DFT results

In2LaS4 in Cmmm, orthorhombic; HSE06; calculated band gap 0.00 eV
Al3MnS8Zn2 in R-3m, rhombohedral; r²SCAN; calculated band gap 0.00 eV
Cu4Ge2Mn3(10-10) surface in P-62m, hexagonal, film thickness 17.9 Å; HSE06; calculated band gap 0.00 eV
Pd3Ta(001) surface in Pmmn, orthorhombic, film thickness 14.5 Å; r2SCAN+SOC; calculated band gap 0.00 eV
AlCOY(11-20) surface in P6_3mc, hexagonal, film thickness 6.9 Å; PBEsol; calculated band gap 1.62 eV
Al3CuTi2(10-10) surface in P6_3/mmc, hexagonal, film thickness 8.9 Å; PBEsol+DMFT; calculated band gap 0.00 eV
Cd2Hg2SeTe3 in Cm, monoclinic; LDA; calculated band gap 0.00 eV
C3N6Y2 in C2/m, monoclinic; r²SCAN; calculated band gap 2.78 eV
At2FLa in R3m, rhombohedral, atomically thin sheet, 1L nanosheet; LDA; calculated band gap 2.05 eV
CaGe2PtZn(100) surface in I-4m2, tetragonal, film thickness 6.2 Å; HSE06; calculated band gap 0.00 eV
AsBiHf4P2 in P-6m2, hexagonal; HISS; calculated band gap 0.00 eV
IrNi2Pt8RuSi8 in Pm, monoclinic; PBEsol; calculated band gap 0.00 eV
ordered In0.8Ga0.2Te(010) surface in Immm, orthorhombic, film thickness 9.2 Å; r²SCAN; calculated band gap 0.00 eV
Br2O2Pb4S in C2/m, monoclinic; mBEEF; calculated band gap 2.16 eV
Mn2Au4Pd3 in C2/m; TASK (remark: not the ground state); calculated band gap 0.00 eV
F2GeIK in P2_1/m, monoclinic; LDA; calculated band gap 1.95 eV